[GGA-PBEsol] gold (Au) (space group Fm-3m), Re(Au) (remark: it may have changed its form; this method missed its lab check): change in formation energy at -2% biaxial strain in the (111) plane = -75 meV
[GGA-PBEsol] face-centered cubic iridium, Mn(Ir) (remark: it may have changed its form; this method missed its lab check): change in formation energy at -2% biaxial strain in the (111) plane = -212 meV, change in formation energy at +2% biaxial strain in the (111) plane = 125 meV